DFT results

We ran HSE06 on a vacancy of N next to interstitial H in BN in F-43m (charge +1, spin 1/2, about C3v symmetry, nucleus: B with 1 H at 1.22 Å and 3 N at 1.54 Å, 1.22 Å from the atom with the most spin) (remark: in a test radical the isotropic part was over 25% off the all-electron value) and found that its A(¹¹B) principal value (smallest in magnitude) is 121 MHz, its principal ¹¹B hyperfine coupling constant with the second-largest absolute value is 121 MHz, its ¹¹B principal hyperfine component A_zz (largest in magnitude) is 179 MHz and its core spin-polarisation contribution to the ¹¹B Fermi contact term is -21.7 MHz.